Computed values

compound  symmetry  case  theory  remark  result
bixbyite In$_{2}$O$_{3}$  Ia$\bar{3}$  complex formed by Ga incorporated on the In sublattice and the In vacancy  DFT (r2SCAN)  the host may rearrange around Ga_In–v_In(+1)  ε(0/+) − E$_{v}$ 0.27 eV
BaSr$_{3}$Cu$_{4}$  P3m1  (0001) facet, top layer Sr, then 2 Cu, Sr and Ba and, on the other side, top layer Sr, then 2 Cu and Ba  r2SCAN+rVV10  -  mean surface energy γ 0.36 J/m^2; cleavage energy 45.6 meV Å⁻²; directionally averaged mean tensile surface stress f -0.1 N/m
CdAl4O7  C2/c  (110) surface, ending in O over Al  DFT (r2SCAN)  -  out-of-plane displacement of outer oxygen atoms (positive away from the slab centre) 0.06 Å
Sn$_{2}$TeBr$_{2}$  R$\bar{3}$m  -  r2SCAN+rVV10  -  calculated SOC-corrected minimum direct gap 1.19 eV
zinc-blende GeSi  F$\bar{4}$3m  Ca incorporated on the Ge sublattice  r2SCAN with HSE06 band edges  further charges may be stable  number of singly occupied orbitals in the 0 charge state 0.00; number of singly occupied orbitals in the -1 charge state 1; number of singly occupied orbitals in the -2 charge state 0.00
Na$_{2}$Ti$_{2}$Sb$_{2}$O  I4/mmm  (103) facet, top layer TiO, then Sb and, on the other side, top layer Sb, then Na  DFT (r2SCAN)  -  mean surface energy γ 0.76 J/m^2; directionally averaged mean tensile surface stress f 0.1 N/m
rock-salt PbSe  Fm$\bar{3}$m  La incorporated on the Pb sublattice  hybrid DFT (HSE06)  further charges may be stable  ε(0/+) − E$_{v}$ 0.72 eV; E$_{c}$ − ε(0/+) 0.00 eV
MoSeS  P$\bar{6}$m2  (0001) facet, top layer Se, then Mo, from the bulk band edges  r2SCAN+rVV10  -  valence band maximum below the vacuum level 5.31 eV
SrBe$_{13}$  Fm$\bar{3}$c  (111) facet, top layer a half-occupied layer of Be, then 3 Be  DFT (r2SCAN)  -  E$_{vac}$ − E$_{F}$ 3.73 eV
Ti$_{6}$GaN  R$\bar{3}$  (11$\bar{2}$0) facet, top layer Ti, then Ti and Ti  DFT (r2SCAN)  -  E$_{vac}$ − E$_{F}$ 3.60 eV
PbUO$_{4}$  Pbcm  U vacancy, growth conditions giving the lowest defect formation energy  r2SCAN with HSE06 band edges  -  defect formation energy at mid-gap 4.17 eV
Cs$_{2}$CrH$_{4}$F$_{10}$  P2$_{1}$/c  (011) facet, top layer HF (out of HF$_{2}$), then F (out of HF$_{2}$) and CsH$_{2}$F  r2SCAN+U  -  site-projected magnetic moment of the outermost Cr atoms 1.61 μB